Calculated properties

compound  space group  case  method  remark  result
amorphous ternary oxide containing indium and gallium in a mole ratio of 3 to 1  -  In atom (bonded to 6 O at 2.15 to 2.26 Å), defect-free, quenched sample 5  HSE06 on r2SCAN geometries  such values missed their lab check, which had only other elements; a learned potential made the glass  ¹¹⁵In quadrupole coupling C_Q (eQV_zz/h) 123 MHz
theta-Al2O3  C2/m  Hf incorporated on the Al sublattice next to N incorporated on the O sublattice, in its lowest form at each charge  DD-r2SCAN  not checked against measurements  relaxation volume in charge state -1 with the Fermi level at the valence band maximum 14.4 Å3; relaxation volume at charge -1, Fermi level at the bottom of the conduction band 7.1 Å3
MoP  P-6m2  Pt migration by the vacancy mechanism, on P's site, paired with a vacancy of P  optB86b-vdW on r2SCAN geometries  not checked against measurements  solute–vacancy binding energy (positive = attractive) 0.15 eV
arsenic vacancy with F added, close to the interface between Al2O3 and As-terminated In0.5Ga0.5As(001)  -  1.1 Å into the In0.5Ga0.5As from interface 1, the upper As-terminated (001) face of In0.5Ga0.5As against Al2O3  HSE06  one site in one model; shallow levels aren't counted  q(E_F = E_VBM), In0.5Ga0.5As 2 e; favored charge state under n-type-limit conditions, E_F = E_C of In0.5Ga0.5As 0.00 e
alpha-quartz GeO2  P3121  Al on Ge's site next to Si on Ge's site, charge -1, C1 symmetry, local vibrational mode: the 6th highest of 11, in a phonon gap  r2SCAN  may lie within the host's longitudinal optical band  kinetic energy distribution (KED) fraction for the more weakly contributing of 2 O atoms located 1.75 Å from the defect Al 0.03; normalized kinetic energy distribution (KED) weight in the mode for a neighboring O atom 1.59 Å away from the defect's Si 0.02; angle between the c axis and the displacement of the defect Si atom 81 °
reaction Ni(EtCp)2* → Ni(cyclo[C(CHCH3)CHCHCHCH])(EtCp)* + H* on Al/Ni-terminated NiAl(110) precovered with 11.0 H per nm²  -  1.64 nm² cell  harmonic transition-state theory on optB88-vdW//rev-vdW-DF2  the same calculation in rev-vdW-DF2 missed its lab check on clean surfaces' barriers; may be too fast, as any rise to the separated fragments isn't counted  log10 of the rate constant of the forward reaction in s⁻¹ at 200 °C 2.0; log10 of the rate constant of the forward reaction in s⁻¹ at 300 °C 3.8; log10 of the rate constant of the forward reaction in s⁻¹ at 400 °C 5.1; log10(reaction probability per collision from the gas) at 300 °C, site blocking by the layer ignored -6.1
reaction AlH(CH3)2* → AlH(CH3)* + CH3* on Al-terminated θ-CuAl2(001) precovered with 2.2 hfac per nm²  -  1.83 nm² cell, hfac: hexafluoroacetylacetonate  RPBE//rev-vdW-DF2  counts from the reactant's rearranged layer; the search may have missed a lower arrangement of the layer; the clean surface's cell may differ in width  TS energy shift, covered minus clean surface, gas-referenced 0.76 eV
Cl on O's site in amorphous In-Zn oxide (In:Zn = 1:5)  -  at an O site originally bonded to Zn at 1.96 Å, Zn at 1.99 Å, Zn at 2.01 Å, Zn at 2.09 Å  r2SCAN  a learned potential made the glass; not checked against measurements; one site in one model  O vacancy filling energy relative to ½Cl2 (q = 0 empty, q = +1 filled, E_F at the CBM, negative if exothermic) -2.82 eV; O vacancy filling energy relative to ½Cl2 (q = +2 empty, q = +1 filled, E_F at the CBM, negative if exothermic) -1.90 eV
monoclinic (P21/c) Hf0.25Zr0.75O2 with Al on 12.5% of the cation sites and compensating vacancies on 3.12% of the O sites  -  stress-free, one quasi-random Zr21Hf7Al4O62 cell  HSE06 on r2SCAN+rVV10 geometries  not checked against measurements; a more distorted form of the stress-free polar phase is lower  relative energy (polar Pca2_1 phase = 0) -55.8 meV per formula unit
the aqueous cleavage of the Ge-Ge bond of GeH2(GeH3)-GeH3 (a cluster model of germanium) by HF2⁻  -  no further explicit waters, etchant at 1 mol/L, direct path with no adduct  ωB97M-V/C-PCM//B3LYP-D4  this method missed its lab check; with so few waters the separated reactants lie too high, so the etchant seems too reactive  G(reactant complex) − G(separated reactants) at 25 °C 26.6 kJ mol⁻¹; relative Gibbs free energy of TS1 (Ge-F bond making, Ge-Ge bond breaking, 25 °C, separated reactants = 0) 130.2 kJ mol⁻¹; ΔG of the intermediate vs. separated reactants (bond broken, new group bound to the center, 25 °C) 120.6 kJ mol⁻¹; ΔG of TS2 vs. separated reactants (H transfer, 25 °C) 126.9 kJ mol⁻¹; ΔG_PC relative to isolated reactants (T = 25 °C) 29.7 kJ mol⁻¹
gas-phase dissociative electron capture by GeH3(hmds) giving GeH3⁻ and a neutral hmds radical  -  hmds: bis(trimethylsilyl)amido  ωB97M-V//ωB97X-D3(BJ)  not checked against measurements  thermochemical reaction threshold ΔE(0 K) 2.14 eV
gaseous Cu(nacnac)(PH3)  -  name: (N,N'-dimethyl-2,4-pentanediiminato)(phosphine)copper  G0W0@ωB97X-D3(BJ)//ωB97X-D3(BJ)  not checked against measurements  binding energy of occupied level 7, counted from the highest, with levels of like energy grouped 9.8 eV; binding energy of occupied level 8, counted from the highest, with levels of like energy grouped 10.3 eV; binding energy of occupied level 9, counted from the highest, with levels of like energy grouped 10.6 eV; binding energy of occupied level 10, counted from the highest, with levels of like energy grouped 11.0 eV; binding energy of occupied level 11, counted from the highest, with levels of like energy grouped 12.2 eV; binding energy of occupied level 12, counted from the highest, with levels of like energy grouped 12.3 eV
amorphous Ga2O3  -  Ga atom (neighbours O at 1.82, 1.83, 1.98, 2.01 and 2.22 Å; nearest metal Ga at 2.82 Å; 2.66 Å from the defect) at an O vacancy (charge +2; the missing O was bonded to 3 Ga; nearest metals Ga at 2.4 Å, Ga at 2.7 Å, Ga at 2.8 Å, Ga at 3.0 Å and Ga at 3.0 Å)  HSE06 on r2SCAN geometries  such values missed their lab check; a learned potential made the glass  ⁷¹Ga quadrupole coupling constant (C_Q) -35.5 MHz; quadrupolar asymmetry 0.65
heavily scandium-doped InP (F-43m, 1.2×10²¹ dopant atoms/cm³ on 6.25% of the indium sites)  -  periodic array of neutral dopants, at the undoped r2SCAN+rVV10 lattice, no spin-orbit coupling  TASK on r2SCAN geometries  the same calculation in HSE06 missed its lab check  theoretical ΔE_g on doping (host-like band edges) 0.290 eV
aqueous cleavage of the Ti-N bond of Ti(OOH)(OH)2-NHTi(OH)3 (a cluster model of titanium nitride in peroxide) by HO2⁻ (keeping its O-O bond)  -  3 further explicit waters, etchant at 1 mol/L, a path on which the metal first binds the new group  r2SCAN-D4/SMD//B3LYP-D4  this method missed its lab check; includes the metal's uptake of water; the metal may hold too few waters; forms with a further bridge, which can be much lower, were left out  G(reactant complex) − G(separated reactants) at 25 °C -49.2 kJ mol⁻¹; ΔG of TS2 vs. separated reactants (H transfer, 25 °C) -29.4 kJ mol⁻¹; Gibbs free energy change at 25 °C from the separated reactants to the second intermediate, with the bond intact and a new non-water ligand on the metal center -75.9 kJ mol⁻¹; ΔG of INT3 vs. separated reactants (bond intact, new ligand other than H2O on the metal, 25 °C) -64.2 kJ mol⁻¹; free energy of the H-transfer transition state TS3 relative to the isolated reactants at 25 °C -74.1 kJ mol⁻¹
reaction Ta((CH3)3CN)(HN(CH3)2)(N(CH3)2)(NH)* → Ta((CH3)3CN)(N(CH3)2)(NH)* + HN(CH3)2* on N-terminated ε-TaN(10-11)  -  -  rev-vdW-DF2  this method missed its lab check; only an estimate, as no saddle converged  activation energy (E_a) relative to the adsorbed reactant state 0.64 eV
aqueous cleavage of the Si-N bond of SiCl(OH)2-NHSiH3 (a cluster model of nitride with leftover Cl) by H2PO4⁻  -  3 further explicit waters, etchant at 1 mol/L, associative path  ωB97M-V/SMD//B3LYP-D4  this method missed its lab check; ωB97M-V's Si-N barriers are far below those from measured etch rates  in vacuo electronic energy contribution to the free energy of activation at 25 °C 67.7 kJ mol⁻¹; implicit-solvent correction to the activation free energy at 25 °C -42.9 kJ mol⁻¹; ZPE correction to the activation free energy at 25 °C -2.0 kJ mol⁻¹; thermal enthalpy part of the Gibbs energy barrier at 25 °C -5.8 kJ mol⁻¹; entropic barrier −TΔS‡ at 25 °C 12.6 kJ mol⁻¹
β-Si3N4(0001) with 6.0 NH2 and 6.0 NH per nm²  -  etch step (*N)2(*NH)Si(CH3) + HF(g) + H2O(g) → (*N)2(*NH)SiF + CH4(g) + H2O(g) (HF replacing CH3, with H2O as the proton's relay), 1.50 nm² cell  rev-vdW-DF2//r2SCAN+rVV10  not checked against measurements; a proton is already shared or passed in the adsorbed state  pre-reaction coadsorption energy of the two molecules (negative values indicate binding) -1.34 eV
an O vacancy with added F near the interface of amorphous HfO2 on amorphous SiO2 (model 2)  -  0.3 Å into the amorphous HfO2 from interface 1  HSE06  one site in one model; not checked against measurements  E_b (positive if bound) vs. interstitial F 5.5 Å into amorphous SiO2, E_F at the conduction band minimum of amorphous HfO2 -1.08 eV
a Ge dangling bond (backed by two Ge and one O) near the interface of GeO2 on Ge(001)  -  0.9 Å into the Ge from interface 1, total charge 0, reaction: Ge• + HF → Ge-F + H  HISS  one path at one site in one model; a route with other bond changes is lower; the path isn't fully converged; more than one step, with one saddle converged; not checked against measurements  transition-state energy relative to the isolated neutral dangling bond and gas-phase HF 1.76 eV
a Si dangling bond (backed by one Ge, one O and one Si) near the interface of HfO2/SiO2 on Si0.5Ge0.5(001) strained to Si  -  0.7 Å into the Si0.5Ge0.5 from interface 1, the upper (001) face of Si0.5Ge0.5 against SiO2, total charge 0, reaction: Si• + H2O → Si-OH + H  r2SCAN+rVV10  one path at one site in one model; the released atom ends up bonded, not free; r2SCAN's zero-point terms may not suit the hybrids; not checked against measurements  transition-state energy relative to the isolated neutral dangling bond and gas-phase H2O 0.08 eV
bare TiN(100)  -  C atom (in C2H5; bonded to 3 H and C) of the adsorbed product of the step GaEt3 → GaEt2* + Et*, coverage 0.86 per nm²  r2SCAN ΔSCF on r2SCAN+rVV10 geometries  not checked against measurements; the product may have lower forms  C 1s core-level shift vs. C bonded to 3 H and C in gaseous TEGa (adsorbate-free surface work function added) -2.46 eV; initial-state part of the C 1s shift (relative to C bonded to 3 H and C in gaseous GaEt3, after adding the adsorbate-free surface's work function) -0.35 eV; final-state (screening) part of the C 1s shift (relative to C bonded to 3 H and C in gaseous GaEt3, after adding the adsorbate-free surface's work function) -2.11 eV
monoclinic HfO2  P21/c  In on Hf's site next to Zr on Hf's site, charge 0, spin 1/2, about C1 symmetry, nucleus: Hf with 7 O at 2.05 to 2.24 Å, 2.11 Å from the atom with the most spin  r2SCAN on HSE06 geometries  the isotropic part lacks core polarization  isotropic hyperfine coupling constant of ¹⁷⁷Hf -15.8 MHz; dipolar ¹⁷⁷Hf hyperfine coupling constant T (A∥ = a_iso + 2T) -0.56 MHz
bare tetragonal W2N(001), of the β-Mo2N type  -  ordered monolayer of the amine C8H19N (R-NH2 → RNH2*, R = octyl), 3.64 molecules per nm², 2 per cell  rev-vdW-DF2  not checked against measurements  bare-surface work function Φ_0 4.23 eV